Computed values

Formula, Symmetry, Case, Functional, Change of the cell's net moment with one S atom added [μB]
HfTaC2, R-3m, interstitial S, DFT-r2SCAN, 0.00
BHf3N2, "Immm, no. 71", interstitial S atom (S_i), DFT-r2SCAN, 0.00
Fe6LaMo6O36Sr11, "P1, no. 1", interstitial S atom (S_i), r²SCAN+U, 0.00
N6Y5Zr, "C2/m, no. 12", interstitial S atom (S_i), DFT-r2SCAN, 0.00